- CrZnScO4 [No. 74], point defect Cr_Sc×, supercell size: 28 atoms: r2SCAN total magnetization of the cell 3 μB, maximum site-projected spin moment 2.578 μB
- Cd3Mg3S5Se [No. 6], point defect Bi_Mg (site 3 of 3), 1 of 6 replaced: r2SCAN total magnetization of the cell 1 μB, maximum site-projected spin moment 0.282 μB
- TlNaFr2F6 [No. 225], point defect V_Fr×, supercell size: 40 atoms: TASK total magnetization of the cell 0.999 μB
- Ac2NOCl [No. 156], point defect V_N×, supercell size: 30 atoms: GAM total magnetization of the cell 1 μB, maximum site-projected spin moment 0.051 μB
- InK6Te4Cl [No. 186], point defect Bi_Te (4-fold site), 1 of 16 replaced: r2SCAN total magnetization of the cell 1 μB, maximum site-projected spin moment 0.362 μB
- zircon-type HfSiO4, point defect Ir_Hf, 1 of 8 replaced: PBEsol total magnetization of the cell 1 μB, maximum site-projected spin moment 0.494 μB
- FeRuCrGe [No. 160], point defect Si_Ge, 1 of 8 replaced: optPBE-vdW total magnetization of the cell 0.001 μB, maximum site-projected spin moment 2.074 μB
- CrCuBaTe3 [No. 11], point defect Te_i×, supercell size: 24 atoms: LDA total magnetization of the cell 12 μB, maximum site-projected spin moment 3.152 μB